First-principles data

SrPbHf2O6 (space group I-42m) by WC (remark: doubtful) => hole conductivity effective mass (directional harmonic mean) 1.786 m_0
BaSrTiSnO6 (space group F-43m, cubic) by PBE (remark: doubtful) => hole conductivity effective mass (directional harmonic mean) 1.158 m_0
WSSe (space group P-3m1, trigonal), +2% (0001) biaxial strain by r²SCAN (remark: doubtful: the gap is so narrow that the bands may be inverted) => hole conductivity effective mass (directional harmonic mean) 0.744 m_0
SiO2 (space group Pna21), +1.5% biaxial strain in the (001) plane by SCAN (remark: doubtful) => hole conductivity effective mass (directional harmonic mean) 2.012 m_0
Pt3ZnO6 (space group Cmmm, orthorhombic) by r²SCAN (remark: doubtful) => hole conductivity effective mass (directional harmonic mean) 0.831 m_0
ordered Sn0.5Ge0.5O2 (space group P-421m, tetragonal) by PBE => hole conductivity effective mass (directional harmonic mean) 1.513 m_0
HfSnSeS3, nanosheet, uniaxial strain εyy = -0.8%, y in-plane and ⊥ shortest lattice vector by PBE (remark: doubtful: the gap is so narrow that the bands may be inverted) => hole conductivity effective mass (directional harmonic mean) 0.399 m_0
Y3Au3Sb4 (space group I-43d, cubic), +2.4% (001) biaxial strain by r²SCAN => hole conductivity effective mass (directional harmonic mean) 0.809 m_0, total energy per atom referenced to zero strain 12.52 meV/atom, mean biaxial stress (tension positive) 3.326 GPa
SrAl2ZrO6 (space group I-42m, tetragonal), under an applied pressure of 5 GPa by PBEsol => hole conductivity effective mass (directional harmonic mean) 0.965 m_0
Al4Te2SeS (space group P3m1), -1% uniaxial strain along [1-100] by PBE+D3(BJ) => hole conductivity effective mass (directional harmonic mean) 0.319 m_0, total energy per atom referenced to zero strain 0.661 meV/atom, σ_uniaxial (tensile > 0) -0.771 GPa
Ti2N2Se (space group Cmc21) by PBEsol (remark: doubtful) => hole conductivity effective mass (directional harmonic mean) 0.854 m_0
perovskite magnesium metagermanate (space group Pnma, orthorhombic), +1.5% strain applied along the [001] axis by PBE+D3 => hole conductivity effective mass (directional harmonic mean) 1.210 m_0, total energy per atom referenced to zero strain 1.827 meV/atom, σ_uniaxial (tensile > 0) 3.895 GPa